First-principles data

- Ba₆HfO₈ [Fm-3m]: HSE06 calculated direct band gap 3.833 eV
- BaRaCaSeO₆ [F-43m], on the lattice of BaRaCaTeO6: DD-RSH-CAM calculated direct band gap 5.188 eV